First-principles data

Within DFT (r2SCAN), RhSbSe (space group P2_13) (at 600 kelvin) is found to have a cubic anharmonic force as a percentage of the harmonic force at classical thermal displacements of 19, a four-phonon scattering as a percentage of all scattering of heat-carrying phonons of 7 and a coherences' conductivity κ_C as a percentage of total lattice thermal conductivity of 2. Within DFT (r2SCAN), Mo2GaC MAX phase (space group P6_3/mmc) (at 300 kelvin) is found to have a cubic anharmonic force as a percentage of the harmonic force at classical thermal displacements of 17, a four-phonon scattering as a percentage of all scattering of heat-carrying phonons of 7 and a coherences' conductivity κ_C as a percentage of total lattice thermal conductivity of 2. Within DFT (r2SCAN), high-temperature BaGeO3 (at 300 kelvin) is found to have a cubic anharmonic force as a percentage of the harmonic force at classical thermal displacements of 17, a four-phonon scattering as a percentage of all scattering of heat-carrying phonons of 14 and a coherences' conductivity κ_C as a percentage of total lattice thermal conductivity of 18. α-CdIn2Se4 (at 300 kelvin) was studied in r2SCAN+rVV10, where its cubic anharmonic force as a percentage of the harmonic force at classical thermal displacements equals 20, its four-phonon scattering as a percentage of all scattering of heat-carrying phonons equals 17 and its coherences' conductivity κ_C as a percentage of total lattice thermal conductivity equals 2.